Calculated properties

Calculations on Ag substituting for Mg (12-fold site) in Mg2Si in Pnma (1 in 16) with OFR2 (remark: doubtful: it includes the strain energy of another functional's geometry) yield a substitution energy E_sub of 0.27 eV.